First-principles data

Q: What does DFT-r2SCAN give for monoclinic bismuth orthoborate (Cc)?
A: The energy of formation is -1.98 eV/atom.